{"compound": "hydrogenation of the surface acac ligand to Hacac* by N2H4*, leaving NH2NH*, on Ru(10-11)", "system": "Hacac: acetylacetone (enol), acac: acetylacetonate", "method": "RPBE//rev-vdW-DF2", "remark": "not checked against measurements", "ΔEr (each adsorbed species calculated separately) [eV]": 0.01}
{"compound": "bare monoclinic ZrO2(-111)", "system": "C atom (in C4F4; bonded to 2 C, and to Zr of the surface) of reacted hexafluorobutadiene (split into C4F4 (on O and Zr) and 2 × F (on Zr)), coverage 0.75 per nm²", "method": "PBEsol ΔSCF on r2SCAN+rVV10 geometries", "remark": "its lab check passed, but had no case like this; other products may be lower; less sure, as electrons probably drifted into a level that the hole pulls down", "C 1s BE (vs. E_vac of the adsorbate-free surface, one-point calibration to experiment) [eV]": 289.32}
{"compound": "intermetallic Y2Pt", "space_group": "Pnma", "system": "structure optimized with r2SCAN, axes chosen so that c > a > b", "method": "LAK", "specific Sharvin conductance, (111) plane [×10¹⁵ S/m²]": 0.373}
{"compound": "Hf-substituted R3m InGaZnO4 (Zn-site fraction 6.25%, dopant density 7.7×10²⁰ cm⁻³)", "system": "crystal with separate Ga and Zn layers, neutral dopants in a periodic supercell, undoped r2SCAN lattice parameters, without SOC", "method": "TASK on r2SCAN geometries", "remark": "the same calculation in HSE06 missed its lab check", "Drude effective mass in the c direction of the dopant-free host with the same number of electrons in rigid bands [m0]": 0.655, "in-plane (⊥ c) electron optical mass for the rigid-band host at equal carrier concentration [m0]": 0.456}
{"compound": "C vacancy near the interface of SiO2 on 4H-SiC(11-20)", "system": "4-fold Si-coordinated site in 4H-SiC, 2.2 Å away from interface 2", "method": "DFT-HSE06", "remark": "one site in one model; the defect moves or rebonds away from this site; a charge may be bound only by the small cell", "net spin magnetic moment in charge state -1 [Bohr magnetons]": 1, "shortest distance between Si atoms on opposite sides of the vacancy, charge state -1 [Å]": 3.09, "maximum Hirshfeld spin moment on a single atom (Si), charge state -1 [Bohr magnetons]": 0.07}
{"compound": "gas-phase reaction SnH3(OEt) → SnH3 + OEt", "method": "a collision-limit estimate on CCSD(T)//PBE0-D3(BJ)", "remark": "not checked against measurements", "common logarithm of an upper bound on the high-pressure-limit rate constant in s⁻¹ at 200 °C": -17.5, "common logarithm of an upper bound on the high-pressure-limit rate constant in s⁻¹ at 300 °C": -11.1, "common logarithm of an upper bound on the high-pressure-limit rate constant in s⁻¹ at 400 °C": -6.7}
{"compound": "rutile TiO2 with 1 Ti replaced by Si in a supercell of 8 formula units", "system": "(001) film at +2% biaxial strain, space group C2, the ideal rutile cell's axes a ≤ b, single domain at 0 K and fixed strain", "method": "DFT-PBEsol", "remark": "the same calculation in r2SCAN+rVV10 missed its lab check; functionals disagree on how polar it is; the cell is polar, so this may be a frozen ferroelectric's response; undoped rutile TiO2 comes out much too soft", "out-of-plane εr between E = −1 and +1 MV/cm": 116, "change in out-of-plane polarization from 0 to 1 MV/cm [μC cm⁻²]": 10.20, "ESD (1 MV/cm, field normal to film) [J/cm³]": 5.05}
{"compound": "the reaction Ru(dmbd)(CO)2* → Ru(CO)2* + dmbd* on Ru/Si-terminated CsCl-type RuSi(110)", "system": "dmbd: 2,3-dimethylbutadiene", "method": "RPBE//rev-vdW-DF2", "remark": "this method puts whole depositions too far uphill", "ΔEr (each adsorbed species calculated separately) [eV]": 0.36}
{"compound": "isolated neutral Zn–La atom pair", "system": "lowest of the calculated electronic states", "method": "scalar-relativistic r2SCAN", "energy separation of the two lowest-lying electronic configurations found at an internuclear distance of 0.9 Å [eV]": 0.12, "energy separation of the two lowest-lying electronic configurations found at an internuclear distance of 1 Å [eV]": 0.52, "energy separation of the two lowest-lying electronic configurations found at an internuclear distance of 1.1 Å [eV]": 0.55, "energy separation of the two lowest-lying electronic configurations found at an internuclear distance of 1.2 Å [eV]": 0.42, "energy separation of the two lowest-lying electronic configurations found at an internuclear distance of 1.3 Å [eV]": 0.33, "energy separation of the two lowest-lying electronic configurations found at an internuclear distance of 1.4 Å [eV]": 0.30}
{"compound": "Si0.5Ge0.5(100)-(2×1), with one Cl on each dimer atom", "system": "reaction Ge2H6 → GeH2(GeH3)* + H*, 1.22 nm² cell, gas at 10 Pa", "method": "transition-state theory on r2SCAN+rVV10", "remark": "this method missed its lab check on sticking probabilities; a lower, reacted state exists; one random arrangement of the alloy; with estimated vibrations", "log10(ν / s⁻¹) of the reaction out of the adsorbed state at 250 °C": 11.6, "log10 of the forward rate constant from the adsorbed state (s⁻¹) at 250 °C": -4.2}
{"compound": "gas-phase dissociative ionization e⁻ + AlMe2(O2CH) → AlMe(O2CH)⁺ + CH3 + 2 e⁻", "method": "r2SCAN-D4//ωB97X-D3(BJ)", "remark": "not checked against measurements", "thermodynamic threshold (T = 0 K) [eV]": 9.87}
{"compound": "amorphous In-Ga-Zn oxide (In:Ga:Zn = 1:3:6)", "system": "O vacancy (charge +1; the missing O was bonded to 2 Ga and 2 Zn; nearest metals Ga at 1.8 Å, Zn at 1.9 Å, Ga at 2.4 Å, Zn at 2.4 Å and Ga at 3.5 Å)", "method": "LAK on r2SCAN geometries", "remark": "not checked against measurements; a learned potential made the glass; this form is never the stable one in HSE06", "In, Ga and H hyperfine-induced ESR width (SD of the full spectrum about its centre) [mT]": 106.1, "overall ESR hyperfine broadening from In, Ga and H nuclei (standard deviation σ, single dominant nucleus excluded) [mT]": 2.1, "spin participation ratio (as a fraction of a cell of about 150 atoms)": 0.037}